Formula, Symmetry, Functional, Result
Pb₂GeI₆, "R-3m, no. 166", r2SCAN+rVV10, VB1–VB2 splitting 0.07 eV
PuTl₃Sb₂Se₆, "C2/m, no. 12", r2SCAN+rVV10, average volume per atom 29 Å³ per atom
BiCu₄Ba₂Sb₃, "P-4m2, no. 115", r²SCAN, DOS at E_F with SOC 0.33 per eV per atom
AuNi₃N, "Pmmm, no. 47", r²SCAN, N-site V_zz -3.43 ×10²¹ V/m²; (V_xx − V_yy)/V_zz at the N site 0.15; N quadrupolar coupling constant C_Q (absolute value) 1.70 MHz; position of the highest-frequency peak in the nitrogen NQR spectrum 1.34 MHz